Calculated properties

Mg₄Pt₂PdIn in R3̄m / PET-OMat-S (machine-learned potential) / volume 17 Å³ per atom
Y2SnTe4 in Cm, at 2 GPa / revM06 / calculated band gap 2.2 eV
CoNiAl₂ in Fm3̄m / DFT (r2SCAN) / magnetic moment 0.3 μB per atom
MnOsSi₂ in P2₁, under 6 GPa / DFT (PBEsol) / longest distance from Os to its first shell of neighbours 2.841 Å / change in volume -2.319 %